{"formula": "chalcopyrite AgGaSe2", "sg": "I-42d", "case": "(101) surface, ending in Ag over Se, from the bulk band edges", "xc": "HSE06", "ionization energy [eV]": 5.81}
{"formula": "AgOs2O2Br6", "sg": "Cm", "xc": "r2SCAN+rVV10", "formation energy from the elements [eV per atom]": -0.53}
{"formula": "CaAgSbTe3", "sg": "P21/m", "case": "Co on Sb's site", "xc": "HSE06", "remark": "further charges may be stable", "(-/2-) CTL above the VBM [eV]": 0.86, "(-/2-) CTL below the CBM [eV]": 0.36}
{"formula": "La2ZnPdO6", "sg": "P21/c", "case": "palladium on the lanthanum site, Δμ from equilibrium with the host's decomposition products", "xc": "r2SCAN with HSE06 band edges", "ΔEf(q = +3) with the Fermi energy at the VBM [eV]": 2.22, "ΔEf(q = +2) with the Fermi energy at the VBM [eV]": 2.11, "ΔEf(q = +1) with the Fermi energy at the VBM [eV]": 1.89, "ΔEf(q = 0) with the Fermi energy at the VBM [eV]": 3.22, "ΔEf(q = -1) with the Fermi energy at the VBM [eV]": 4.97}
{"formula": "Na4CdU3N8", "sg": "R-3m", "case": "vacant cadmium site", "xc": "HSE06", "remark": "further charges may be stable", "(4+/3+) CTL above the VBM [eV]": 0.29, "(4+/3+) CTL below the CBM [eV]": 1.98, "(3+/2+) CTL above the VBM [eV]": 0.62, "(3+/2+) CTL below the CBM [eV]": 1.65, "(2+/+) CTL above the VBM [eV]": 0.63, "(2+/+) CTL below the CBM [eV]": 1.64}
{"formula": "TlHCO2", "sg": "Pnna", "case": "lead at the thallium position", "xc": "r2SCAN with HSE06 band edges", "N_unpaired (q = +1)": 0.00, "N_unpaired (q = 0)": 1, "N_unpaired (q = -1)": 0.00}
{"formula": "ScB4", "sg": "P4/mbm", "case": "neutral vacant boron site, 4e site (0, 0, 0.2), under B-rich conditions", "xc": "r²SCAN", "unrelaxed E_form [eV]": 2.73, "change in total magnetic moment [μ_B]": 0.0}
{"formula": "CoMn4O8", "sg": "C2/m", "case": "(001) slab, terminated by half a layer of Mn, with 4 O beneath", "xc": "r²SCAN", "isotropic surface stress f (tensile positive) [N/m]": 0.0}
{"formula": "ordered ZnSiAs1.5P0.5", "sg": "C2", "case": "vacant zinc site", "xc": "r2SCAN with HSE06 band edges", "remark": "further charges may be stable", "(0/-) CTL above the VBM [eV]": 0.12, "(0/-) CTL below the CBM [eV]": 1.67, "(-/2-) CTL above the VBM [eV]": 0.43, "(-/2-) CTL below the CBM [eV]": 1.36}
{"formula": "hexagonal GeSb2Te4", "case": "pair of Ge_Sb and Sb_Ge antisite defects, charge: 0", "xc": "r2SCAN+rVV10", "energy required to interchange two atoms on nearby lattice sites [eV]": 0.09}
{"formula": "Ca2Ge", "sg": "Fm-3m", "case": "chromium at the calcium position", "xc": "r2SCAN with HSE06 band edges", "full width at half maximum of the emission band at 300 K for electron capture at charge +1 [eV]": 0.22}
{"formula": "Sr2ZnP2", "sg": "Ibam", "case": "hydrogen interstitial", "xc": "HSE06", "(+/-) CTL above the VBM [eV]": 0.92, "(+/-) CTL below the CBM [eV]": 0.48}